Simulation summary

| formula | symmetry | case | theory | electron affinity [eV] |
|---|---|---|---|---|
| sodium bismuth sulfide (NaBiS2) | Fdd2 | (100) surface plane, 8.1 Å thin film | HSE03 | 2.95 |
| PbCdSeTe (11-20) surface | R3m | 6.5 Å thin film | WC | 3.41 |